Calculated properties

Crystal	Case	Functional	Remark	Adsorption energy for molecular (undissociated) adsorption, negative if favourable [eV]
amorphous HfO2 with 6.7 OH per nm²	ZrCl4 adsorbed on a full inhibitor layer of aniline (bound by aniline + OH* → C6H6N* + H2O; 4.2 per nm²), less one molecule per cell,, 1.19 nm² cell	ωB97M-V//r²SCAN+rVV10	not checked against measurements; includes a rearrangement of the surface; one patch of a glass that a learned potential made	-2.09
Si(100)-(2×1) surface with one NH2 and one H per dimer and all NH2 groups aligned on one side of the row	tricarbonyl(trimethylenemethane)ruthenium adsorbed, surface cell area 1.18 nm²	r²SCAN+rVV10	not checked against measurements	-0.50
bare TiN(100)	Mo(CO)6 adsorbed on a full inhibitor layer of acetylacetone (enol) (bound by Hacac → C5H7O2* + ½ H2; 3.4 per nm²), less one molecule per cell,, 1.78 nm² cell	optB88-vdW//r²SCAN+rVV10	not checked against measurements	-0.53
Ge(100)-(2×1), with one H on each dimer atom	AsH3 adsorbed, 1.28 nm² cell	r²SCAN+rVV10	not checked against measurements	-0.22
bare Mo(110)	Mo(CO)6 adsorbed on a full inhibitor layer of N,N-dimethylaniline (bound by PhNMe2 → C8H10N* + ½ H2; 2.0 per nm²), less one molecule per cell,, 1.54 nm² cell	r²SCAN+rVV10	not checked against measurements; the adsorbed molecule has taken so much charge that it has all but reacted	-5.54
clean Pt(111)	(ethylcyclopentadienyl)(pyrrolyl)ruthenium adsorbed, surface cell area 1.07 nm²	rev-vdW-DF2//r²SCAN+rVV10	this method missed its lab check on desorption; a lower, reacted state exists; its electronic state is in doubt	-1.94
amorphous SiO2 surface with an OH density of 4.1 nm⁻²	tricarbonyl(trimethylenemethane)ruthenium adsorbed on a full inhibitor layer of phenylphosphonic acid (bound by PhPO3H2 + OH* → PC6H6O3* + H2O; 3.4 per nm²), surface cell area 1.45 nm²	rev-vdW-DF2//r²SCAN+rVV10	not checked against measurements; one patch of a glass that a learned potential made; the slab has a lower form	-0.50
amorphous MoO3 with 4.1 OH per nm² (a model of molybdenum's native oxide)	Mo(C6H6)2 adsorbed, 1.46 nm² cell	r²SCAN+rVV10	not checked against measurements; a structure isn't fully relaxed; one patch of a glass that a learned potential made	-2.46
clean W(110)	(cyclopentadienyl)tris(dimethylamido)hafnium adsorbed on a full inhibitor layer of hexanethiol (bound by HexSH → C6H13S* + ½ H2; 6.1 per nm²), surface cell area 1.48 nm²	rev-vdW-DF2//r²SCAN+rVV10	not checked against measurements	-0.50
amorphous WO3 slab with a surface OH density of 4.1 per nm², modeling the native oxide on tungsten	HfCl4 adsorbed on a full inhibitor layer of butylphosphonic acid (bound by BuPO3H2 + OH* → PC4H10O3* + H2O; 1.4 per nm²), less one molecule per cell,, surface cell area 1.46 nm²	ωB97M-V//r²SCAN+rVV10	not checked against measurements; one patch of a glass that a learned potential made	-1.24
clean Ru(10-10)	RuO4 adsorbed, surface cell area 0.92 nm²	r²SCAN+rVV10	a bond of the adsorbed molecule is much longer than in the gas; r2SCAN+rVV10's magnetism here may be an artefact	-7.76
amorphous TiO2 with 4.1 OH per nm², carrying the product of O-H* + Ru(chd)(CO)3 → O-Ru(CO)3(chd·H)*	H2 adsorbed, 1.46 nm² cell	r²SCAN+rVV10	not checked against measurements; one patch of a glass that a learned potential made	-0.14
clean tungsten-terminated WC(0001)	(cyclopentadienyl)tris(dimethylamido)hafnium adsorbed, surface cell area 0.88 nm²	r²SCAN+rVV10	not checked against measurements	-3.50
bare Cu(111)	(1-ethyl-1,4-cyclohexadiene)(ethylbenzene)ruthenium adsorbed on a full inhibitor layer of butanethiol (bound by BuSH → C4H9S* + ½ H2; 6.1 per nm²), 1.48 nm² cell	r²SCAN+rVV10	not checked against measurements	-0.58
β-Si3N4(0001) with 6.0 Si-H and 6.0 NH per nm²	MoF6 adsorbed, 1.50 nm² cell	HSE06-D3(BJ)//r²SCAN+rVV10	not checked against measurements; includes a rearrangement of the surface; the adsorbed molecule has a nearly broken bond	-2.64
Si0.5Ge0.5(100) surface with each dimer's Si bearing OH and its Ge bearing H, on alternate sides of the dimer row	bis(ethylcyclopentadienyl)ruthenium adsorbed, surface cell area 1.22 nm²	ωB97M-V//r²SCAN+rVV10	not checked against measurements; one random arrangement of the alloy	-1.05
amorphous-like RuO2 layer on Ru(0001) with 3.8 surface OH per nm² (modelling Ru's native oxide)	bis(cyclopentadienyl)cobalt adsorbed, surface cell area 1.57 nm²	RPBE//r²SCAN+rVV10	not checked against measurements; crowded by its periodic images; its electronic state is in doubt; one patch of a glass that a learned potential made; the adsorbed molecule is an ion	-0.78
amorphous InGaZnO4 with 6.9 OH per nm²	MoF6 adsorbed, 1.16 nm² cell	ωB97M-V//r²SCAN+rVV10	not checked against measurements; a lower, reacted state exists; includes a rearrangement of the surface; one patch of a glass that a learned potential made; the slab has a lower form	-2.29
amorphous Al2O3 with adsorbed O-Ru(EtCp)* (OH density 7.2 per nm²) from the reaction of Ru(EtCp)(NC4H4) with O-H* that releases pyrrole (C4H4NH)	H2 adsorbed, surface cell area 1.11 nm²	HSE06-D3(BJ)//r²SCAN+rVV10	not checked against measurements; one patch of a glass that a learned potential made; the precursor's own reaction is doubtful; the reference surface relaxed to a lower form; the slab has a lower form	-0.28
bare CoSi2(111), ending in a Si-Co-Si trilayer	MoO2Cl2 adsorbed on a full inhibitor layer of aniline (bound by aniline → C6H6N* + H*; 3.6 per nm²), 1.10 nm² cell	r²SCAN+rVV10	not checked against measurements	-0.61
wurtzite CoO(0001) with 5.7 bridging OH per nm² (a model of cobalt's native oxide)	MoCl5 adsorbed on a full inhibitor layer of 3-hexyne (bound by hexyne + H* → C6H11*; 2.8 per nm²), 1.40 nm² cell	rev-vdW-DF2//r²SCAN+rVV10	not checked against measurements; the adsorbed precursor is ionized, so this holds only at about one per cell; this method nearly closes the oxide's gap	-1.04
hydroxylated monoclinic ZrO2(-111), with 4.5 bridging OH per nm², carrying the product of O-H* + Mo(NtBu)2(NMe2)2 → O-Mo(NtBu)2(NMe2)* + HNMe2	H2 adsorbed, surface cell area 1.33 nm²	ωB97M-V//r²SCAN+rVV10	not checked against measurements	-0.11
bare C54-TiSi2(001)	(2,4-dimethylpentadienyl)(ethylcyclopentadienyl)ruthenium adsorbed, 1.57 nm² cell	optB88-vdW//r²SCAN+rVV10	not checked against measurements; its electronic state is in doubt; the adsorbed molecule has a nearly broken bond; the slab has a lower form	-2.72
clean distorted cubic-phase TaN(100)	HfCl4 adsorbed on a full inhibitor layer of (dimethylamino)trimethylsilane (bound by SiMe3(NMe2) → SiC5H14N* + ½ H2; 1.9 per nm²), less one molecule per cell,, surface cell area 1.54 nm²	optB88-vdW//r²SCAN+rVV10	not checked against measurements; its electronic state is in doubt; the ideal slab's distortion is peculiar to this cell	-2.96